First-principles data

PBEsol on HSE06 geometries run on monoclinic gallium sesquioxide, Be_Ga–Ge_Ga pair, charge +1, spin 1/2, on the Ga site with 4 O at a mean 1.84 Å and the Ga site with 4 O at a mean 1.84 Å, about C1 symmetry, nucleus: Ga with 6 O at 1.91 to 2.12 Å, 2.12 Å from the atom with the most spin (remark: the isotropic part lacks core polarization) finished: isotropic ⁶⁹Ga hyperfine coupling a = -47.5 MHz, axial ⁶⁹Ga hyperfine coupling b (A∥ = a + 2b) = -0.87 MHz
DD-PBE0 on HSE06 geometries run on wurtzite gallium mononitride, B_Ga–Mn_Ga pair, charge +2, spin 1, about Cs symmetry, nucleus: Ga with 4 N at 1.93 to 2.01 Å, 3.18 Å from the atom with the most spin, mean of 2 alike (remark: the isotropic part lacks core polarization) finished: isotropic ⁶⁹Ga hyperfine coupling a = 27.4 MHz, axial ⁶⁹Ga hyperfine coupling b (A∥ = a + 2b) = 2.28 MHz
PBEsol on HSE06 geometries run on cubic gallium monoarsenide, Zn_Ga–V_As pair, charge +1, spin 1/2, about Cs symmetry, nucleus: Ga with 3 As at 2.45 to 2.46 Å, with the most spin (remark: this charge is never the stable one; the isotropic part lacks core polarization) finished: isotropic ⁶⁹Ga hyperfine coupling a = 593 MHz, axial ⁶⁹Ga hyperfine coupling b (A∥ = a + 2b) = 57.6 MHz
PBEsol on HSE06 geometries run on HfZrO4 [Pc], Ga on Hf's site next to a vacancy of O, polar orthorhombic phase, Hf and Zr in alternate (001) planes, charge -2, spin 1/2, on the O site with 2 Hf and 1 Zr at a mean 2.11 Å, about C1 symmetry, nucleus: Ga with 2 O at 1.97 to 2.04 Å, part of the defect, 3.05 Å from the atom with the most spin (remark: the isotropic part lacks core polarization) finished: isotropic ⁶⁹Ga hyperfine coupling a = 542 MHz, axial ⁶⁹Ga hyperfine coupling b (A∥ = a + 2b) = 52.6 MHz
HSE06 run on monoclinic ZrO2 [P21/c], Cl on O's site next to Ga on Zr's site, charge +1, spin 1/2, on the O site with 3 Zr at a mean 2.09 Å, about C1 symmetry, nucleus: Ga with 4 O at 1.89 to 2.07 Å and 1 Cl at 2.34 Å, part of the defect, 2.57 Å from the atom with the most spin (remark: this charge is never the stable one; the isotropic part lacks core polarization) finished: isotropic ⁶⁹Ga hyperfine coupling a = -28.2 MHz, axial ⁶⁹Ga hyperfine coupling b (A∥ = a + 2b) = 0.70 MHz
DD-PBE0 on HSE06 geometries run on cubic gallium monophosphide, V_Ga–H_i pair, charge 0, spin 1, about C3v symmetry, nucleus: Ga with 4 P at 2.36 to 2.38 Å, 2.36 Å from the atom with the most spin, mean of 6 alike (remark: rough, as it's sensitive to the k-mesh; the isotropic part lacks core polarization) finished: isotropic ⁶⁹Ga hyperfine coupling a = -10.7 MHz, axial ⁶⁹Ga hyperfine coupling b (A∥ = a + 2b) = 3.06 MHz